crystal	case	functional	remark	result
α-cristobalite SiO2(101) with 4.9 single silanols per nm²	N atom (in C6H19HfN4; bonded to 2 H and N, and to Si of the surface) of the adsorbed product of the step O-Hf(NEtMe)3* + N2H4 → O-Hf(NEtMe)2(NHNH2)* + HNEtMe (earlier: Hf(NEtMe)4 binds at O-H and loses NEtMe as HNEtMe), coverage 0.61 per nm²	PBEsol ΔSCF on r²SCAN+rVV10 geometries	its lab check passed, but had no case like this; the product may have lower forms	core-level N 1s binding energy (from the vacuum level of the adsorbate-free surface, calibrated to one measured line) 406.55 eV
β-Si3N4(0001) with 6.0 NH2 and 6.0 NH per nm²	surface N atom (bonded to 2 H and Si, and to Hf of the adsorbate; donating an H bond to N; level with the adsorbate-free surface's top heavy atom; one of 3 alike) beside the adsorbed product of the step N-H* + HfI4 → N-HfI3* + HI, coverage 0.67 per nm²	PBEsol ΔSCF on r²SCAN+rVV10 geometries	its lab check passed, but had no case like this; the product may have lower forms	core-level N 1s binding energy (from the vacuum level of the adsorbate-free surface, calibrated to one measured line) 402.17 eV; core-level N 1s binding-energy shift (relative to the substrate's own line) 1.62 eV
clean Ru(0001) surface	N atom (bonded to 2 C and Si, and to Ru of the surface) of intact adsorbed trimethyl(pyrrolidino)silane, coverage 0.99 per nm²	PBEsol ΔSCF on r²SCAN+rVV10 geometries	its lab check passed, but had no case like this	core-level N 1s binding energy (from the Fermi level, calibrated to one measured line) 399.14 eV